We ran rev-vdW-DF2 on the band of the Ge-H stretch of GeH bonded to Ge and two Si (one mode per cell) at the reacting site after the step NH3(g) → NH2* + H* (at the two atoms of one dimer (bare Ge and bare Ge)) on otherwise H-passivated Si(001)-(2×1) surface (simulation cell of 2.4 nm²) (remark: the product may have lower forms) and found that its harmonic wavenumber is 1985 cm-1.

When an unsupported 1.04-nm-thick nanosheet with (100) faces, made of ruthenium aluminide (Pm-3m) (7 atomic layers, Al-terminated on both sides, ordered O adlayer of 5.6 atoms/nm² on the top surface) is calculated with PBEsol on rescaled r²SCAN geometries (remark: this method missed its lab check on elements' work functions), the work function (mean of the top and bottom faces) is 3.89 eV.

When Pb on Ge's site at the coherent twin boundary on (111) in Ge (Fd-3m) (charge 0) is calculated with HSE06 on r²SCAN geometries (VASP) (remark: not checked against measurements), the segregation energy (on the site nearest the fault plane, negative if bound) is -0.043 eV.

When CH adsorbed on Si-terminated tetragonal WSi2(112) (A = 1.24 nm²) is calculated with rev-vdW-DF2 (remark: not checked against measurements; the surface itself rearranges), the mean formation energy per adsorbate (4.8 per nm², against CH4(g) and H2(g)) is 0.95 eV, the mean formation energy per adsorbate (6.4 per nm², against CH4(g) and H2(g)) is 1.03 eV, the mean formation energy per adsorbate (8.0 per nm², against CH4(g) and H2(g)) is 1.11 eV, the mean formation energy per adsorbate (8.8 per nm², against CH4(g) and H2(g)) is 1.15 eV and the mean formation energy per adsorbate (11.3 per nm², against CH4(g) and H2(g)) is 1.51 eV.

We ran DFT (PBEsol) on the fcc Cu(001) / 7 C atoms per nm² / fcc Cu(001) junction (listed from the bottom up, close-packed rows parallel) (remark: the same calculation in r2SCAN missed its lab check; an idealized interface) and found that its work of separation (at the weakest cut) is 2.89 J/m².

We ran r²SCAN-D4//ωB97X-D3(BJ) on the gas-phase dissociative electron attachment e⁻ + AlH(NHMe) → AlH⁻ + NHMe (remark: not checked against measurements) and found that its thermochemical threshold energy at 0 K is 2.48 eV.

When the reaction N-H* + MoOF4 → N-MoOF3* + HF at a full inhibitor layer of acetic acid (bound by AcOH + NH2* → C2H3O2* + NH3; 4.3 per nm²), less one molecule per cell, on amorphous Si3N4 with surface densities of 4.3 NH2 and 4.3 NH per nm² (A = 1.16 nm², P = 10 Pa) is calculated with transition-state theory on r²SCAN+rVV10 (remark: not checked against measurements; its edge-sharing tetrahedra may be unusually reactive; one patch of a glass that a learned potential made; the slab has a lower form; with estimated vibrations), the log10 of the rate constant of desorption of the gaseous product in s⁻¹ (400 °C) is 10.3 and the log10 of the reaction probability per collision (400 °C) is -2.8.

We ran rev-vdW-DF2//r²SCAN+rVV10 on the reaction Cl* + H* → HCl(g) (recombinative desorption) at neighbouring atoms of two dimers in one row (Ge-Cl and Ge-H) on Si0.5Ge0.5(001)-(2×1) with H background coverage around the reaction site, fully strained to Si (−2.0%) (surface supercell of 2.36 nm²) (remark: not checked against measurements; a state with two lone dangling bonds may have a lower, spin-polarized form; one random arrangement of the alloy) and found that its reaction energy (to the separated products) is 2.27 eV, its reaction energy (to the adsorbed products, before desorption) is 1.99 eV and its desorption energy of the gaseous product is 0.29 eV.

When cleavage of the CH2–SH bond in gas-phase CH2SH (parent molecule: sulfanylmethyl radical) is calculated with CCSD(T)//ωB97X-D3(BJ) (remark: not checked against measurements), the bond dissociation energy at 0 K is 3.77 eV.

We ran RPBE ΔSCF on r²SCAN+rVV10 geometries on a C atom (bonded to 3 H and Si; one of 2 alike) of intact adsorbed SiMe2(NMe2)2 on Ir(111), with a quarter layer of O in fcc hollows (2×2) (coverage 0.98 per nm²) (remark: its lab check passed, but had no case like this) and found that its core-level C 1s binding energy (from the Fermi level, calibrated to one measured line) is 284.29 eV.

We ran ωB97M-V with measured sublimation enthalpies and rev-vdW-DF2's formation energy of the solid on the reaction 6 Al(N(CH3)2)3(g) + 1/2 [ScBr3]2(g) → Al3Sc(s) + 3 AlBr(g) + 18 CH3NCH2(g) + 9 H2(g) (remark: this method missed its lab check) and found that its reaction enthalpy at 298 K is 29.66 eV.

We ran r²SCAN+rVV10 on rescaled rev-vdW-DF2 geometries on a single B-for-Si substitution in the surface plane of Ti5Si3(0001) with mixed Si/Ti termination (remark: the same calculation in rev-vdW-DF2 missed its lab check on pure metals; the slab may have a lower magnetic state) and found that its substitution energy (B taken from gaseous BH3 minus 3/2 H2, Si returned to solid Si) is 0.26 eV and its segregation energy (from the like site 5.1 Å deep, negative if this site is favored) is 0.03 eV.

When the reaction O-Mg(C5H5)* + H2O → O-Mg(OH)* + CpH (co-reactant's ligand exchange; following O-H* + MgCp2 → O-Mg(C5H5)* + CpH; the grafted Mg is bonded to one O and one OH of the surface) on amorphous InGaZnO4 with an areal OH density of 6.9 groups/nm² (surface supercell of 1.16 nm²) is calculated with r²SCAN+rVV10 (remark: one patch of a glass that a learned potential made), the length of the new Mg-O bond in the product is 1.85 Å.

We ran rev-vdW-DF2 on a cluster of 6 Mo atoms on a MoS2 monolayer (best structure from the search, no reaction with the substrate) (remark: the same calculation in r2SCAN+rVV10 missed its lab check; rests on an intact structure that is metastable against reacting with the surface) and found that its energy to detach one atom as an isolated adatom is 3.79 eV and its energy to split into adsorbed clusters of 4 and 2 atoms is 4.37 eV.

We ran ωB97M-V//ωB97X-D3(BJ) on gaseous Zr(NMe2)2 (name: bis(dimethylamido)zirconium) and found that its Zr 5s share of the extra electron's orbital in the relaxed anion is 60 %, its Zr 4d share of the extra electron's orbital in the relaxed anion is 23 %, its share of the extra electron's orbital in the relaxed anion that lies outside the free atoms' occupied shells is 12 % and its root-mean-square radius of the extra electron's orbital in the relaxed anion is 2.8 Å.

When C_Ga in gallium arsenide (uncharged, spin moment 1 μB per defect, 1e20 defects per cm³) is calculated with HSE06 (partly with r²SCAN force constants) + T-matrix and Boltzmann transport (remark: the same calculation in r2SCAN missed its lab check; leaves out scattering by the defect's spin or reorientation; the change in the bonds probably reaches beyond the atoms calculated; from a small supercell, whose images affect the defect strongly), the lattice thermal conductivity at 300 K (free paths limited by boundaries to 20 nm) is 5.80 W/(m K), the lattice thermal conductivity at 300 K (free paths limited by boundaries to 100 nm) is 11.4 W/(m K) and the lattice thermal conductivity at 300 K (free paths limited by boundaries to 1000 nm) is 19.8 W/(m K).

We ran r2SCAN meta-GGA on an O atom (bonded to 3 In and 1 Zn; 3.37 Å from the defect) at an O vacancy (charge 0; the missing O was bonded to 3 In and 1 Zn; nearest metals In at 1.7 Å, In at 2.1 Å, Zn at 2.4 Å, In at 2.7 Å and Zn at 3.1 Å) in amorphous indium gallium zinc oxide with an atomic ratio of In:Ga:Zn = 4:2:3 (remark: not checked against measurements; a learned potential made the glass; it may ionize in a larger cell; with the core hole its sign may differ) and found that its initial-state O 1s binding-energy shift (relative to its element's mean in the defect-free film) is 0.21 eV and its initial-state O 1s binding-energy shift (relative to the same atom without the defect) is -0.04 eV.

When the Ti adatom on FeB-structured TiSi(001) with mixed Si–Ti termination (ideal bulk truncation, energetically most favorable termination) is calculated with DFT (PBEsol) (remark: the same calculation in r2SCAN missed its lab check on pure metals' adatoms; its lowest form is Ti on Si's site plus Si adatom; uses lower magnetic states in which it wasn't relaxed; this ideal face wouldn't be stable in equilibrium), the migration barrier (along [010]) is 0.48 eV, the activation energy of diffusion, formation plus migration (along [010], stoichiometric crystal at 300 °C) is 2.05 eV and the migration barrier counted from the lowest metastable state on its path (along [010]) is 0.30 eV.

When Sr-Zr co-doped wurtzite GaN with 12.5% Sr and 12.5% Zr on the cation sites (stress-free, Ga36Sr6Zr6N48 SQS supercell, one configuration, monodomain) is calculated with r2SCAN meta-GGA (remark: not checked against measurements), the elastic constant C11 is 245 GPa, the elastic constant C12 is 118 GPa, the elastic constant C13 is 102 GPa, the elastic constant C33 is 250 GPa and the elastic constant C44 is 65 GPa.

When t-phase Hf0.5Zr0.5O2 (space group P42/nmc) with 6.25 cation% Ge (polar-phase (001) in-plane lattice, ε∥ = -3%, this phase in its lowest-energy epitaxial orientation, single quasirandom Hf15Zr15Ge2O64 supercell) is calculated with r2SCAN meta-GGA (remark: not checked against measurements; the tetragonal cell is distorted, and is tetragonal only on average), the shortest edge of the pseudocubic cell is 4.878 Å, the middle edge of the pseudocubic cell is 5.143 Å and the longest edge of the pseudocubic cell is 5.307 Å.

When the reaction O2* → 2 O* on W(110) is calculated with r²SCAN+rVV10//rev-vdW-DF2 (remark: not checked against measurements), the reaction energy (each species adsorbed separately) is -7.58 eV.

We ran PBE0-D3(BJ)//ωB97X-D3(BJ) on the gas-phase dissociative electron attachment e⁻ + TiCl(OEt) → TiCl + OEt⁻ (remark: not checked against measurements) and found that its thermochemical threshold energy at 0 K is 3.15 eV.

We ran r²SCAN + Boltzmann transport with a constant mean free path on Na2HgPb (Cmcm) (r2SCAN structure, axes c < b < a) (remark: not checked against measurements) and found that its transverse orbital magnetoresistance Δρ/ρ (averaged over three axes, with field times mean free path at 100 T nm) is 6.4 %, its transverse orbital magnetoresistance Δρ/ρ (averaged over three axes, with field times mean free path at 1000 T nm) is 160 %, its longitudinal orbital magnetoresistance Δρ/ρ (averaged over three axes, with field times mean free path at 100 T nm) is 2.5 % and its longitudinal orbital magnetoresistance Δρ/ρ (averaged over three axes, with field times mean free path at 1000 T nm) is 32 %.

When Au_Ga in gallium phosphide (net spin moment: 2 μB for charge 0, 1 μB for charge -1) is calculated with HSE06 hybrid DFT (remark: the spin is unsure), the transition level above valence band (0/-1) is 0.57 eV and the transition level below conduction band (0/-1) is 1.69 eV.

When As on C's site in 3C-SiC (F-43m) (charge +1) is calculated with r²SCAN + T-matrix (remark: not checked against measurements; the defect's scattering is probably a little low; a weak resonance can come from the cell's size), the resonant phonon-scattering frequency is 5.4 THz.

We ran HSE06 (relaxed in HSE06) + transition-state theory with r²SCAN prefactors on oxygen vacancy in amorphous In–Ga–Zn–O (In:Ga:Zn = 2:1:1) (171-atom model no. 5) (remark: a learned potential made the glass; not checked against measurements) and found that its activation energy of the defect's diffusivity (charge +2, 100 to 400 °C) is 1.45 eV and its log10 of the diffusivity's Arrhenius prefactor in cm²/s (charge +2, 100 to 400 °C) is -1.8.

We ran PBE0-D3(BJ)//ωB97X-D3(BJ) on the gas-phase oxidative addition WCp2 + CH4 → WH(CH3)Cp2 (remark: the same calculation in ωB97M-V missed its lab check on activation energies; strong spin-orbit coupling is left out) and found that its activation enthalpy at 298 K (from separated reactants, triplet path) is 160.0 kJ/mol.

When a surface Ti atom (bonded to 6 Si, and to N of the adsorbate; 0.1 Å below the adsorbate-free surface's top heavy atom) beside reacted NO (split into N (on Si and Ti) and O (on Si and Ti)) on pristine (001) facet of C54-type TiSi2 (adsorbate coverage of 0.64 per nm²) is calculated with r²SCAN ΔSCF on r²SCAN+rVV10 geometries (remark: its lab check passed, but had no case like this; the thin slab distorts; the surface is metastable, as it has a lower form; its calibration, in a metal, may not carry over; other products may be lower), the core-level Ti 2p3/2 binding energy (from the Fermi level, calibrated to one measured line) is 453.91 eV.

When an O atom (bonded to 2 In and 2 Zn; 2.58 Å from the defect) at an O vacancy (charge +2; the missing O was bonded to 2 In and 2 Zn; nearest metals Zn at 2.2 Å, In at 2.4 Å, In at 2.5 Å, Zn at 2.7 Å and Ga at 3.4 Å) in amorphous indium gallium zinc oxide with an atomic ratio of In:Ga:Zn = 3:1:1 is calculated with r2SCAN meta-GGA (remark: such values missed their lab check; a learned potential made the glass), the quadrupole coupling C_Q of ¹⁷O is 1.87 MHz and the field-gradient asymmetry η is 0.67.

We ran r²SCAN+rVV10 on anatase TiO2 with 4 Al for Ti and 2 O vacancies in 16 formula units (lowest arrangement found, stress-free, space group P-1) (remark: not checked against measurements; a lower form of the anatase cell exists) and found that its shortest lattice constant is 3.520 Å, its middle lattice constant is 3.806 Å, its longest lattice constant is 9.989 Å, its volume per formula unit is 33.15 Å³ and its largest displacement from an ideal site is 1.17 Å.

When Rh3CaB2 (P6/mmm) (cell and coordinates from the r²SCAN meta-GGA) is calculated with HSE06 hybrid DFT, the ballistic conductance per area (across the (0001) plane) is 0.370 ×10¹⁵ S/m², the ballistic conductance per area (across the (10-10) plane) is 0.256 ×10¹⁵ S/m², the ballistic conductance per area (across the (11-20) plane) is 0.266 ×10¹⁵ S/m² and the ballistic conductance per area (across the (10-11) plane) is 0.346 ×10¹⁵ S/m².

We ran DFT-LDA on rutile TiO2 ((111) film at -3% biaxial strain, space group Cm, the ideal rutile cell's axes a ≤ b) (remark: not checked against measurements) and found that its lattice constant a is 4.455 Å, its lattice constant b is 4.455 Å, its lattice constant c is 2.933 Å, its volume per formula unit is 29.06 Å³ and its largest deviation of a cell angle from 90° is 2.1 degrees.